Relaxed structures from a DFT study of Na on In's site in In2O3 (Ia-3)

They can include metastable forms, forms that only their symmetry keeps from distorting, and reference structures, such as a clean host or a free molecule. Many lattices were held, and may come from another functional. Learned potentials proposed many of the starting structures, and made any amorphous part.

A supercell with the defect (31 In, 1 Na and 48 O atoms, charge -2), relaxed in r2SCAN:
80
Lattice="0 10.157 0 0 0 -10.157 -10.157 0 0" pbc="T T T"
In -2.531 7.284 -10.138
In -7.647 7.984 -10.148
O -6.517 1.337 -9.18
O -3.665 3.724 -9.201
O -8.729 6.381 -9.203
O -1.514 8.747 -9.081
O -9.179 3.64 -8.82
O -4.114 6.48 -8.805
O -5.999 8.724 -8.823
O -3.775 0.954 -8.729
O -1.075 1.515 -8.747
O -6.42 4.106 -8.736
O -1.335 5.999 -8.724
O -8.746 9.079 -8.642
In -5.081 2.524 -7.975
In -0.01 7.646 -7.984
In -2.172 0.01 -7.647
In -7.974 5.076 -7.633
In -2.883 5.056 -7.627
In -7.284 10.137 -7.625
In -0.018 2.532 -7.284
In -5.056 7.627 -7.274
O -8.818 0.977 -6.518
O -1.352 4.114 -6.48
O -6.418 6.04 -6.51
O -3.723 9.201 -6.492
O -6.05 1.421 -6.42
O -4.117 3.647 -6.418
O -9.2 6.492 -6.433
O -0.954 8.729 -6.381
O -8.735 3.737 -6.051
O -1.433 1.335 -5.999
O -3.648 6.418 -6.04
O -6.479 8.805 -6.043
In -5.078 0 -5.079
In 0 0 -5.079
In -7.632 2.182 -5.081
In -2.53 2.883 -5.057
In -5.078 5.078 -5.079
In 0 5.078 -5.079
In -7.627 7.274 -5.101
In -2.525 7.975 -5.076
O -8.724 8.822 -4.158
O -3.677 1.352 -4.115
O -6.509 3.739 -4.117
O -1.421 6.42 -4.106
O -9.202 1.428 -3.776
O -6.433 0.956 -3.665
O -0.956 3.665 -3.725
O -8.804 6.042 -3.678
O -6.04 6.51 -3.739
O -4.106 8.735 -3.737
O -3.738 4.117 -3.648
O -1.338 9.18 -3.64
In -5.1 2.53 -2.883
In -10.138 7.625 -2.873
In -2.873 0.02 -2.532
In -7.273 5.1 -2.53
In -2.182 5.081 -2.525
In -7.985 10.147 -2.511
In -10.147 2.511 -2.173
In -5.075 7.632 -2.183
O -1.41 1.077 -1.515
O -6.043 3.677 -1.352
O -8.821 4.158 -1.433
O -3.736 6.051 -1.422
O -9.081 8.642 -1.41
O -6.382 9.202 -1.428
O -4.157 1.433 -1.335
O -0.977 6.517 -1.338
O -8.643 1.41 -1.077
O -1.427 3.776 -0.954
O -6.491 6.433 -0.956
O -3.639 8.82 -0.978
In -5.078 0 0
Na 0 0 0
In -2.51 2.173 -0.01
In -7.625 2.872 -0.019
In -5.078 5.078 0
In 0 5.078 0

A supercell with the defect (31 In, 1 Na and 48 O atoms, charge -2), relaxed in HSE06:
80
Lattice="0 10.157 0 0 0 -10.157 -10.157 0 0" pbc="T T T"
In -2.532 7.284 -10.136
In -7.644 7.979 -10.147
O -6.52 1.336 -9.173
O -3.669 3.725 -9.195
O -8.73 6.377 -9.198
O -1.523 8.736 -9.064
O -9.173 3.637 -8.822
O -4.108 6.473 -8.804
O -5.997 8.722 -8.824
O -3.779 0.96 -8.73
O -1.093 1.523 -8.736
O -6.419 4.1 -8.738
O -1.333 5.997 -8.722
O -8.735 9.064 -8.634
In -5.083 2.523 -7.973
In -0.01 7.645 -7.979
In -2.178 0.01 -7.645
In -7.973 5.074 -7.634
In -2.881 5.054 -7.626
In -7.284 10.136 -7.625
In -0.02 2.532 -7.284
In -5.054 7.625 -7.276
O -8.821 0.984 -6.52
O -1.352 4.107 -6.474
O -6.417 6.044 -6.509
O -3.725 9.194 -6.488
O -6.057 1.419 -6.42
O -4.112 3.648 -6.417
O -9.194 6.487 -6.432
O -0.959 8.73 -6.377
O -8.737 3.738 -6.057
O -1.434 1.333 -5.998
O -3.647 6.417 -6.045
O -6.473 8.804 -6.049
In -5.078 0 -5.079
In 0 0 -5.079
In -7.633 2.184 -5.083
In -2.531 2.881 -5.054
In -5.078 5.079 -5.079
In 0 5.078 -5.079
In -7.625 7.276 -5.103
In -2.523 7.973 -5.074
O -8.722 8.824 -4.16
O -3.683 1.352 -4.108
O -6.509 3.74 -4.113
O -1.419 6.419 -4.1
O -9.197 1.427 -3.78
O -6.432 0.963 -3.67
O -0.962 3.669 -3.725
O -8.804 6.049 -3.684
O -6.044 6.509 -3.74
O -4.1 8.737 -3.738
O -3.74 4.112 -3.648
O -1.335 9.173 -3.637
In -5.103 2.531 -2.881
In -10.136 7.624 -2.873
In -2.873 0.02 -2.533
In -7.276 5.103 -2.532
In -2.184 5.083 -2.523
In -7.979 10.147 -2.513
In -10.147 2.512 -2.179
In -5.074 7.633 -2.184
O -1.421 1.093 -1.523
O -6.049 3.684 -1.353
O -8.824 4.159 -1.435
O -3.737 6.057 -1.42
O -9.063 8.634 -1.422
O -6.377 9.197 -1.427
O -4.159 1.435 -1.333
O -0.984 6.52 -1.336
O -8.634 1.421 -1.094
O -1.427 3.78 -0.96
O -6.488 6.432 -0.963
O -3.637 8.821 -0.984
In -5.078 0 0
Na 0 0 0
In -2.512 2.178 -0.01
In -7.624 2.873 -0.021
In -5.078 5.079 0
In 0 5.078 0

A supercell with the defect (31 In, 1 Na and 48 O atoms, charge -2), relaxed in PBEsol:
80
Lattice="0 10.157 0 0 0 -10.157 -10.157 0 0" pbc="T T T"
In -2.533 7.282 -10.135
In -7.644 7.983 -10.147
O -6.517 1.337 -9.177
O -3.668 3.723 -9.199
O -8.731 6.383 -9.2
O -1.514 8.747 -9.08
O -9.177 3.639 -8.82
O -4.112 6.475 -8.804
O -5.999 8.724 -8.822
O -3.773 0.957 -8.732
O -1.076 1.514 -8.748
O -6.421 4.103 -8.739
O -1.335 5.999 -8.724
O -8.747 9.08 -8.643
In -5.082 2.524 -7.976
In -0.01 7.644 -7.984
In -2.173 0.01 -7.645
In -7.975 5.074 -7.633
In -2.884 5.055 -7.626
In -7.282 10.135 -7.624
In -0.022 2.533 -7.283
In -5.054 7.626 -7.273
O -8.82 0.98 -6.518
O -1.353 4.111 -6.476
O -6.418 6.041 -6.51
O -3.723 9.198 -6.489
O -6.054 1.418 -6.422
O -4.115 3.647 -6.418
O -9.198 6.489 -6.434
O -0.957 8.732 -6.384
O -8.738 3.736 -6.054
O -1.433 1.335 -5.999
O -3.647 6.418 -6.042
O -6.475 8.803 -6.045
In -5.078 0 -5.079
In 0 0 -5.079
In -7.633 2.181 -5.083
In -2.531 2.884 -5.055
In -5.078 5.078 -5.079
In 0 5.078 -5.079
In -7.625 7.273 -5.102
In -2.524 7.975 -5.075
O -8.724 8.822 -4.158
O -3.681 1.354 -4.112
O -6.509 3.739 -4.116
O -1.418 6.421 -4.103
O -9.2 1.425 -3.774
O -6.433 0.959 -3.668
O -0.958 3.668 -3.724
O -8.803 6.045 -3.682
O -6.041 6.509 -3.739
O -4.103 8.739 -3.736
O -3.739 4.116 -3.648
O -1.337 9.177 -3.64
In -5.102 2.531 -2.885
In -10.135 7.624 -2.875
In -2.874 0.022 -2.533
In -7.272 5.102 -2.532
In -2.181 5.082 -2.524
In -7.983 10.146 -2.512
In -10.146 2.512 -2.174
In -5.074 7.633 -2.182
O -1.409 1.077 -1.514
O -6.045 3.682 -1.354
O -8.822 4.158 -1.433
O -3.735 6.054 -1.419
O -9.08 8.643 -1.41
O -6.383 9.2 -1.426
O -4.158 1.433 -1.335
O -0.98 6.517 -1.337
O -8.643 1.409 -1.077
O -1.425 3.774 -0.957
O -6.489 6.433 -0.959
O -3.639 8.82 -0.98
In -5.078 0 0
Na 0 0 0
In -2.512 2.173 -0.011
In -7.624 2.874 -0.022
In -5.078 5.078 0
In 0 5.078 0

A supercell with the defect (31 In, 1 Na and 48 O atoms, charge -2), relaxed in RPBE:
80
Lattice="0 10.157 0 0 0 -10.157 -10.157 0 0" pbc="T T T"
In -2.531 7.283 -10.137
In -7.648 7.994 -10.148
O -6.524 1.332 -9.181
O -3.655 3.725 -9.204
O -8.717 6.382 -9.208
O -1.508 8.762 -9.106
O -1.051 1.508 -8.763
O -9.181 3.633 -8.825
O -4.113 6.486 -8.81
O -5.998 8.711 -8.83
O -3.774 0.949 -8.718
O -6.415 4.107 -8.727
O -1.327 5.998 -8.711
O -8.762 9.105 -8.649
In -5.08 2.524 -7.976
In -0.008 7.648 -7.994
In -2.163 0.009 -7.649
In -7.976 5.077 -7.633
In -2.885 5.053 -7.627
In -7.283 10.137 -7.626
In -0.019 2.531 -7.284
In -5.053 7.626 -7.272
O -8.825 0.976 -6.524
O -1.347 4.113 -6.487
O -6.41 6.038 -6.522
O -3.725 9.203 -6.502
O -6.049 1.43 -6.415
O -4.118 3.635 -6.411
O -9.203 6.501 -6.432
O -0.949 8.717 -6.383
O -8.726 3.742 -6.05
O -1.446 1.327 -5.998
O -3.635 6.41 -6.038
O -6.486 8.81 -6.044
In -5.078 0 -5.079
In 0 0 -5.079
In -7.633 2.181 -5.08
In -2.53 2.885 -5.054
In -5.078 5.078 -5.079
In 0 5.078 -5.079
In -7.626 7.272 -5.104
In -2.524 7.976 -5.077
O -8.71 8.83 -4.159
O -3.67 1.347 -4.114
O -6.521 3.746 -4.119
O -1.43 6.414 -4.107
O -9.207 1.439 -3.775
O -6.431 0.953 -3.656
O -0.953 3.655 -3.726
O -8.809 6.043 -3.671
O -6.038 6.521 -3.747
O -4.107 8.726 -3.742
O -3.746 4.118 -3.636
O -1.332 9.181 -3.633
In -5.103 2.53 -2.885
In -10.137 7.626 -2.874
In -2.873 0.02 -2.531
In -7.271 5.104 -2.531
In -2.181 5.08 -2.524
In -7.994 10.148 -2.509
In -10.148 2.508 -2.163
In -5.076 7.633 -2.181
O -1.394 1.051 -1.508
O -8.829 4.159 -1.446
O -3.742 6.05 -1.431
O -9.105 8.649 -1.395
O -6.382 9.207 -1.44
O -4.159 1.446 -1.327
O -6.043 3.671 -1.347
O -0.976 6.524 -1.332
O -8.648 1.394 -1.052
O -6.501 6.431 -0.954
O -3.633 8.825 -0.976
O -1.439 3.774 -0.95
In -5.078 0 0
Na 0 0 0
In -2.508 2.163 -0.009
In -7.626 2.873 -0.02
In -5.078 5.078 0
In 0 5.078 0
